{"compound": "Rb2SrThS4", "space_group": "P2/m, monoclinic", "system": "hydrogen in an interstitial position (H_i)", "method": "DFT-HSE06", "transition level above valence band (+1/-1) [eV]": 2.20, "transition level below conduction band (+1/-1) [eV]": 1.00}
{"compound": "ordered Hf0.5Zr0.5O2", "space_group": "Pc, monoclinic", "system": "defect pair of a gallium substitutional on hafnium and a silicon substitutional on hafnium (GaHf–SiHf), ordered alloy", "method": "PBE0", "transition level above valence band (0/-1) [eV]": 1.52}
{"compound": "tetradymite-type Bi2Te2Se", "system": "manganese substitutional on bismuth (MnBi)", "method": "r²SCAN+rVV10 with HSE06 band edges", "transition level above valence band (+1/0) [eV]": 0.05, "transition level below conduction band (+1/0) [eV]": 0.66, "transition level above valence band (0/-1) [eV]": 0.11, "transition level below conduction band (0/-1) [eV]": 0.59}
{"compound": "HfO2", "space_group": "Pca21, orthorhombic", "system": "silicon in an interstitial position (Si_i)", "method": "r²SCAN with HSE06 band edges", "transition level above valence band (-2/-4) [eV]": 5.03, "transition level below conduction band (-2/-4) [eV]": 1.05}
{"compound": "ordered Sc0.5Al0.5N", "space_group": "Pmc21, orthorhombic", "system": "aluminum-on-nitrogen antisite defect (AlN), Wyckoff site 2a, x = 0, y = 0.18, z = 0.56", "method": "r²SCAN with HSE06 band edges", "remark": "further charges may be stable", "transition level above valence band (+4/+3) [eV]": 1.69, "transition level below conduction band (+4/+3) [eV]": 2.54, "transition level above valence band (+3/+2) [eV]": 2.38, "transition level below conduction band (+3/+2) [eV]": 1.85, "transition level above valence band (+2/0) [eV]": 2.95, "transition level below conduction band (+2/0) [eV]": 1.27}
{"compound": "monoclinic ZrO2", "space_group": "P21/c", "system": "Ca on Zr's site next to Hf on Zr's site", "method": "DFT-HSE06", "remark": "the host may rearrange around Ca_Zr–Hf_Zr(0)", "transition level above valence band (0/-2) [eV]": 1.24, "transition level below conduction band (0/-2) [eV]": 3.96}
{"compound": "chalcopyrite CdSiSb2", "system": "silicon-on-antimony antisite defect (SiSb)", "method": "r²SCAN+rVV10 with HSE06 band edges", "transition level above valence band (0/-1) [eV]": 0.01, "transition level below conduction band (0/-1) [eV]": 0.93}
{"compound": "Ba(AsF6)2", "space_group": "P1, triclinic", "system": "fluorine monovacancy (VF), Wyckoff site 1a, x = 0.89, y = 0.35, z = 0.21", "method": "DFT-HSE06", "transition level above valence band (+1/0) [eV]": 4.48, "transition level below conduction band (+1/0) [eV]": 3.57, "transition level above valence band (0/-1) [eV]": 5.04, "transition level below conduction band (0/-1) [eV]": 3.02}
{"compound": "YSeF", "space_group": "P21/m, monoclinic", "system": "yttrium interstitial (Y_i)", "method": "r²SCAN with HSE06 band edges", "transition level above valence band (+3/+2) [eV]": 1.30, "transition level below conduction band (+3/+2) [eV]": 1.75, "transition level above valence band (+2/+1) [eV]": 2.08, "transition level below conduction band (+2/+1) [eV]": 0.97, "transition level above valence band (+1/0) [eV]": 2.59, "transition level below conduction band (+1/0) [eV]": 0.46}
{"compound": "Ba2PtZrO6", "space_group": "Fm-3m", "system": "F on O's site", "method": "DFT-HSE06", "transition level above valence band (+1/0) [eV]": 1.98, "transition level below conduction band (+1/0) [eV]": 1.33, "transition level above valence band (0/-1) [eV]": 3.06, "transition level below conduction band (0/-1) [eV]": 0.26}
{"compound": "RbZn2(BO3)Cl2", "space_group": "R32, rhombohedral", "system": "hydrogen in an interstitial position (H_i)", "method": "DFT-HSE06", "transition level above valence band (+1/-1) [eV]": 3.85, "transition level below conduction band (+1/-1) [eV]": 1.75}
{"compound": "half-Heusler ZrNiSn", "space_group": "F-43m, cubic", "system": "hydrogen in an interstitial position (H_i)", "method": "r²SCAN with HSE06 band edges", "transition level above valence band (+1/0) [eV]": 0.57, "transition level below conduction band (+1/0) [eV]": 0.01}
{"compound": "CuScSb2S5", "space_group": "Cmc21, orthorhombic", "system": "tellurium substitutional on antimony (TeSb), Wyckoff site 4a, x = 0, y = 0.41, z = 0.19", "method": "DFT-HSE06", "transition level above valence band (+1/0) [eV]": 0.87, "transition level below conduction band (+1/0) [eV]": 0.71, "transition level above valence band (0/-1) [eV]": 0.89, "transition level below conduction band (0/-1) [eV]": 0.69}
{"compound": "Rb3GePSe7", "space_group": "P-1, triclinic", "system": "arsenic substitutional on selenium (AsSe), Wyck. 2i, x/a = 0.04, y/b = 0.93, z/c = 0.69", "method": "DFT-HSE06", "transition level above valence band (+1/0) [eV]": 0.76, "transition level below conduction band (+1/0) [eV]": 1.73, "transition level above valence band (0/-1) [eV]": 1.28, "transition level below conduction band (0/-1) [eV]": 1.22}
{"compound": "Mg3Nb2O8", "space_group": "Cmce, orthorhombic", "system": "cobalt substitutional on magnesium (CoMg), crystallographic site 8e, x/a = 0.25, y/b = 0.13, z/c = 0.25", "method": "DFT-HSE06", "transition level above valence band (+2/+1) [eV]": 0.18, "transition level below conduction band (+2/+1) [eV]": 5.93, "transition level above valence band (+1/0) [eV]": 1.55, "transition level below conduction band (+1/0) [eV]": 4.56, "transition level above valence band (0/-1) [eV]": 5.33, "transition level below conduction band (0/-1) [eV]": 0.78}
{"compound": "sinoite (Si2ON2)", "system": "silicon monovacancy (VSi)", "method": "DFT-HSE06", "transition level above valence band (-2/-4) [eV]": 4.37, "transition level below conduction band (-2/-4) [eV]": 2.21}
{"compound": "SbPS4", "space_group": "P-1", "system": "interstitial Sb", "method": "DFT-HSE06", "remark": "further charges may be stable", "transition level above valence band (+3/0) [eV]": 1.46, "transition level below conduction band (+3/0) [eV]": 1.29, "transition level above valence band (0/-1) [eV]": 1.58, "transition level below conduction band (0/-1) [eV]": 1.16}
{"compound": "Ta2Pd3Se8", "space_group": "Pbam", "system": "Br on Se's site, site 4h at 0.07 0.38 0.5", "method": "r²SCAN with HSE06 band edges", "transition level above valence band (+1/0) [eV]": 0.84, "transition level below conduction band (+1/0) [eV]": 0.40}
{"compound": "alpha-SrCN2", "system": "nitrogen interstitial (N_i)", "method": "DFT-HSE06", "transition level above valence band (-2/-3) [eV]": 4.22, "transition level below conduction band (-2/-3) [eV]": 0.62}
{"compound": "Ag2InBS4", "space_group": "I-4", "system": "interstitial H", "method": "r²SCAN with HSE06 band edges", "transition level above valence band (+1/-1) [eV]": 1.36, "transition level below conduction band (+1/-1) [eV]": 0.79}
{"compound": "MgSc2Se4 spinel", "system": "magnesium-on-scandium antisite defect (MgSc)", "method": "r²SCAN with HSE06 band edges", "remark": "further charges may be stable", "transition level above valence band (0/-1) [eV]": 0.17, "transition level below conduction band (0/-1) [eV]": 1.86}
{"compound": "9R-BaSiO3", "system": "carbon substitutional on oxygen (CO), crystallographic site 9e, x/a = 0.5, y/b = 0, z/c = 0", "method": "DFT-HSE06", "remark": "further charges may be stable", "transition level above valence band (-1/-2) [eV]": 3.31, "transition level below conduction band (-1/-2) [eV]": 2.00}
{"compound": "MgCd3S4", "space_group": "P-43m", "system": "Li on Cd's site", "method": "r²SCAN+rVV10 with HSE06 band edges", "transition level above valence band (0/-1) [eV]": 0.52, "transition level below conduction band (0/-1) [eV]": 2.17}
{"compound": "α-Li2O", "system": "oxygen interstitial (O_i)", "method": "r²SCAN with HSE06 band edges", "transition level above valence band (+1/0) [eV]": 0.89, "transition level below conduction band (+1/0) [eV]": 5.77, "transition level above valence band (0/-1) [eV]": 3.38, "transition level below conduction band (0/-1) [eV]": 3.28, "transition level above valence band (-1/-2) [eV]": 3.82, "transition level below conduction band (-1/-2) [eV]": 2.84}
{"compound": "wolframite InNbO4", "system": "nitrogen substitutional on oxygen (NO), on the 4g position, fractional coordinates 0.29, 0.4, 0.06", "method": "r²SCAN with HSE06 band edges", "transition level above valence band (+3/+2) [eV]": 1.15, "transition level below conduction band (+3/+2) [eV]": 3.65, "transition level above valence band (0/-1) [eV]": 2.13, "transition level below conduction band (0/-1) [eV]": 2.67}
{"compound": "SrIn2Se4", "space_group": "Fddd", "system": "Se vacancy, site 32h at 0.0 0.09 0.5", "method": "r²SCAN+rVV10 with HSE06 band edges", "remark": "further charges may be stable", "transition level above valence band (+2/0) [eV]": 1.11, "transition level below conduction band (+2/0) [eV]": 1.44, "transition level above valence band (0/-1) [eV]": 2.35, "transition level below conduction band (0/-1) [eV]": 0.20}
{"compound": "Y4Al2O9", "space_group": "P21/c, monoclinic", "system": "aluminum-on-yttrium antisite defect (AlY), crystallographic site 4e, x/a = 0.02, y/b = 0.1, z/c = 0.31", "method": "r²SCAN with HSE06 band edges", "remark": "further charges may be stable", "transition level above valence band (0/-2) [eV]": 5.71, "transition level below conduction band (0/-2) [eV]": 0.32}
{"compound": "alpha-AgAlO2", "system": "titanium substitutional on aluminum (TiAl)", "method": "DFT-HSE06", "remark": "further charges may be stable", "transition level above valence band (+1/0) [eV]": 2.32, "transition level below conduction band (+1/0) [eV]": 0.49}
{"compound": "AlN", "space_group": "P42/mnm, tetragonal", "system": "nitrogen-on-aluminum antisite defect (NAl)", "method": "DFT-HSE06", "transition level above valence band (+2/+1) [eV]": 1.02, "transition level below conduction band (+2/+1) [eV]": 4.18, "transition level above valence band (+1/0) [eV]": 2.31, "transition level below conduction band (+1/0) [eV]": 2.89, "transition level above valence band (0/-1) [eV]": 2.59, "transition level below conduction band (0/-1) [eV]": 2.61}
{"compound": "15R-ZnS", "system": "phosphorus substitutional on sulfur (PS), Wyckoff site 3a, x = 0, y = 0, z = 0.32", "method": "DFT-HSE06", "transition level above valence band (0/-1) [eV]": 0.93, "transition level below conduction band (0/-1) [eV]": 2.49, "experimental value": "ZnS (phase not stated): defect level above the valence band = 550 meV (for P, acceptor)"}
{"compound": "TeSe", "space_group": "P1, triclinic", "system": "arsenic substitutional on selenium (AsSe), Wyckoff site 1a, x = 0.73, y = 0.77, z = 0.84", "method": "DD-RSH-CAM", "transition level above valence band (+1/-1) [eV]": 0.12, "transition level below conduction band (+1/-1) [eV]": 0.77}
{"compound": "alpha-Si3N4", "system": "zinc substitutional on silicon (ZnSi), Wyckoff site 6c, atomic coordinates 0.09, 0.83, 0.29", "method": "DFT-HSE06", "remark": "further charges may be stable", "transition level above valence band (-1/-2) [eV]": 1.58, "transition level below conduction band (-1/-2) [eV]": 4.56}